DFT results

formula & symmetry & functional & remark & E$_{mix}$ (ref. HfSn$_2$S$_2$Se$_4$ and HfSn$_2$S$_2$Te$_4$, both Cm) [meV atom⁻¹] \\
\hline
monoclinic HfSn$_2$S$_2$TeSe$_3$ & Cm & r2SCAN+D3(BJ) & doubtful: it includes the strain energy of another functional's geometry & -4.056 \\